Within DD-RSH-CAM, Dy₃GaO₆ (Cmc2₁, No. 36) (remark: 4f levels left out) is found to have a theoretical energy band gap of 6.70 eV. Within optB86b-vdW, CuNbTe₂ (P2₁/m, No. 11) is found to have a theoretical energy band gap of 0.00 eV. Ba6Ga2O (P21/c) was studied in hybrid DFT (HSE06), where its theoretical energy band gap equals 0.00 eV. Y₂Zr₂O₇ pyrochlore was studied in G0W0 with spin-orbit coupling, where its theoretical energy band gap equals 4.94 eV. Within hybrid DFT (HSE06), Cu4TiTe4 (I-42m) is found to have a theoretical energy band gap of 1.56 eV. K₅AsS₄Br₂ (Amm2, No. 38) was studied in DD-RSH-CAM with spin-orbit coupling, where its theoretical energy band gap equals 5.20 eV. Within DFT (r2SCAN), PbSb2O6-type CaSb₂O₆ is found to have a theoretical energy band gap of 3.66 eV. Experimentally, CaSb2O6 (P-31m) has a band gap of 3.6 eV (layered structure). Tl₆TeS₂ (P31m, No. 157) was studied in DD-r²SCANH with spin-orbit coupling, where its theoretical energy band gap equals 1.06 eV.